* PdO2 (space group I41/amd), -0.5% uniaxial strain along [001]: PBE N(E) within ~0.2 eV of E_F 0.567 states/eV per atom, ΔE vs. the undeformed cell 0.271 meV atom⁻¹, uniaxial stress (tension positive) -0.984 GPa